DFT results

With v2-sregTM, we obtain for a (010)-oriented surface of GaAuSe₂ (Pna2₁) (d_slab = 8.5 Å) a calculated Eg^dir of 2.197 eV.